DFT results

We ran r2SCAN on BaAgAuGa2 [Imm2] and found that its states at Fermi level with spin-orbit coupling is 0.35 per eV per atom.

We ran r2SCAN on AlFeMnW [F-43m, cubic] and found that its states at Fermi level with spin-orbit coupling is 0.08 per eV per atom and its cohesive energy with spin-orbit coupling is 4.84 eV/atom.

We ran r2SCAN on AlNbTa14 [Cmmm, orthorhombic] and found that its states at Fermi level with spin-orbit coupling is 1.13 per eV per atom and its cohesive energy with spin-orbit coupling is 7.23 eV/atom.

When IrPt2Se6 [C2/m, monoclinic] is calculated with r2SCAN+rVV10, the states at Fermi level with spin-orbit coupling is 0.31 per eV per atom.

We ran r2SCAN on AgCa6Pt [Amm2, orthorhombic] and found that its states at Fermi level with spin-orbit coupling is 0.70 per eV per atom.

We ran r2SCAN on K2O12Te3U [R-3m, rhombohedral] and found that its states at Fermi level with spin-orbit coupling is 0.09 per eV per atom.

We ran r2SCAN on BiCMg2Sc [P4/mmm, tetragonal] and found that its states at Fermi level with spin-orbit coupling is 0.09 per eV per atom.

We ran r2SCAN on Mg2Pd8Ta [C2/m, monoclinic] and found that its states at Fermi level with spin-orbit coupling is 0.51 per eV per atom.

When CTeZr3 [Cmcm, orthorhombic] is calculated with r2SCAN, the states at Fermi level with spin-orbit coupling is 0.29 per eV per atom.

We ran r2SCAN on HfAl8 [I4/mmm] and found that its states at Fermi level with spin-orbit coupling is 0.48 per eV per atom and its cohesive energy with spin-orbit coupling is 3.96 eV/atom.

When TiV6W5 [Immm, orthorhombic] is calculated with r2SCAN, the states at Fermi level with spin-orbit coupling is 0.96 per eV per atom and the cohesive energy with spin-orbit coupling is 5.91 eV/atom.

We ran r2SCAN on CaPtGa2Al [Imm2] and found that its states at Fermi level with spin-orbit coupling is 0.36 per eV per atom.